Q: What does DFT-r2SCAN give for MgCuAs [Pnma]?
A: The Cu 3d orbital occupancy per atom is 9.8, the mean energy of the filled copper 3d states measured from the valence band edge is -3.62 eV, the As 4s orbital occupancy per atom is 1.8, the mean energy of the filled arsenic 4s states measured from the valence band edge is -11.95 eV, the As 4p orbital occupancy per atom is 4.7 and the mean energy of the filled arsenic 4p states measured from the valence band edge is -4.01 eV.

Q: What does DFT-r2SCAN give for Ba4SrInGa5 [P-6m2]?
A: The average volume per atom is 31.3 Å^3/atom.

Q: What does DFT-r2SCAN give for CoSc4Zn3 [P4/mmm]?
A: The ⟨q_Bader⟩(Sc) is 1.45 e, the ⟨q_Bader⟩(Co) is -1.62 e and the ⟨q_Bader⟩(Zn) is -1.39 e.

Task: estimate the r2SCAN+U result for Br5Cs2FU [Cm].
Answer: electron effective mass along a direction 3° from [100] 10 m_e, b-axis electron effective mass 26 m_e and electron effective mass me* at 3° from the (001) normal 27 m_e

Q: What does DFT-r2SCAN give for K2Ni2US4 [C2/m]?
A: The average volume per atom is 21.3 Å^3/atom.

Q: What does r2SCAN+rVV10 give for Nd(NO3)3·6H2O [P-1]?
A: The nearest-neighbour H–O distance is 0.97 Å, the nearest-neighbour N–O distance is 1.22 Å and the nearest-neighbour Nd–O distance is 2.40 Å.

Q: What does DFT-r2SCAN give for Ir3Mg6Zn [C2/m]?
A: The ε2 at 3 eV excluding the intraband (Drude) term is 12 and the ε2 at 5 eV excluding the intraband (Drude) term is 7.1.

Task: estimate the DFT-r2SCAN result for GaMg4Ni [C2/c].
Answer: Ni 3d orbital occupancy per atom 9.1, mean energy of the filled nickel 3d states measured from the Fermi level -1.64 eV, Ga 4s orbital occupancy per atom 1.7, mean energy of the filled gallium 4s states measured from the Fermi level -6.23 eV, Ga 4p orbital occupancy per atom 3.6 and mean energy of the filled gallium 4p states measured from the Fermi level -2.38 eV

Task: estimate the DFT-r2SCAN result for TlSr2YCu2O7 [P4/mmm].
Answer: shear modulus μ 67.2 GPa, E-modulus 172 GPa, negative ratio of transverse to axial strain 0.28, density 6.82 g cm⁻³, bulk modulus B 130 GPa and universal elastic anisotropy index 0.30

Task: estimate the DFT-r2SCAN result for Pd9Sb3Y2 [C2/c].
Answer: formation energy from the elements -0.73 eV/atom

Task: estimate the DFT-r2SCAN result for O9Ta3Y [P1].
Answer: Y 4d orbital occupancy per atom 1.1, mean energy of the filled yttrium 4d states measured from the valence band edge -2.80 eV, Ta 5d orbital occupancy per atom 2.3, mean energy of the filled tantalum 5d states measured from the valence band edge -3.82 eV, O 2p orbital occupancy per atom 4.9 and mean energy of the filled oxygen 2p states measured from the valence band edge -2.36 eV

Q: What does DFT-r2SCAN give for Cu4Sb3SnSr2 [P-4m2]?
A: The calculated band gap with SOC is 0.00 eV.

Task: estimate the DFT-r2SCAN result for AlBa2Ge3Zn4 [P-4m2].
Answer: formation energy from the elements -0.41 eV/atom

Task: estimate the DFT-r2SCAN result for ZrAuZn [P63/mmc].
Answer: real permittivity ε′ at 633 nm -2.4 and Im(ε) at 633 nm 24

Task: estimate the r2SCAN+U+rVV10 shifted to the HSE06 gap result for BiCl6CsFe [C2].
Answer: refractive index at 6° from [001] at a wavelength of 589 nm 1.81, refractive index along the b axis at 589 nm 1.85 and refractive index at 589 nm nearly normal to the bc plane 1.85

Task: estimate the DFT-r2SCAN result for Nb2RhV [Ama2].
Answer: plasma energy 3.65 eV, vF,rms 3.83 ×10⁵ m/s, resistivity–mean free path product (ρλ) 14.9 ×10⁻¹⁶ Ω m², plasma frequency along the direction where it is lowest 3.56 eV, maximum plasma energy ħω_p 3.80 eV and resistivity scaling figure of merit ρλ for the best axis 14.0 ×10⁻¹⁶ Ω m²

Task: estimate the DFT-r2SCAN result for B2OsYb [Pnma].
Answer: formation energy from the elements -0.56 eV/atom

Task: estimate the DFT-HSE06 result for CoH6La [R-3m].
Answer: calculated electronic band gap 3.18 eV

Q: What does DFT-r2SCAN give for GeLa6Zn23 [Fm-3m]?
A: The Fermi-level DOS projected onto La 5d orbitals (per eV per La atom) is 0.85, the Fermi-level DOS projected onto La 4f orbitals (per eV per La atom) is 0.081, the Fermi-level DOS projected onto Zn 3d orbitals (per eV per Zn atom) is 0.007, the Fermi-level DOS projected onto Ge 4s orbitals (per eV per Ge atom) is 0.007 and the Fermi-level DOS projected onto Ge 4p orbitals (per eV per Ge atom) is 0.39.

Q: What does r2SCAN+rVV10 give for C13H14O6 [P-1]?
A: The energy separation ΔE to the next valence band is 0.02 eV.

Task: estimate the DFT-r2SCAN result for ErO(OH) [P21/m].
Answer: ⟨q_Bader⟩(Er) 2.20 e, ⟨q_Bader⟩(O) -1.38 e and ⟨q_Bader⟩(H) 0.56 e

Q: What does DFT-r2SCAN give for Nb5Ge2Sb [I4/mcm] (remark: metallic, and in good metals electrons carry most of the heat)?
A: The B/G ratio is 1.91, the vl is 6.01 km s⁻¹, the speed of sound (transverse waves) is 3.34 km s⁻¹, the Debye-averaged speed of sound is 3.71 km s⁻¹, the θ_Debye is 425 K and the theoretical minimum κL is 1.0 W/(m·K).

Task: estimate the r2SCAN+rVV10 result for HLi3O4Po [P21/m].
Answer: effective hole mass for density of states calculations 3.0 m_e, effective valence band density of states (300 K) 1.3e+20 cm^-3 and energy separation ΔE to the next valence band 0.54 eV

Q: What does DFT-r2SCAN give for KV2O4(IO3)3 [Ima2]?
A: The density is 4.22 g cm⁻³.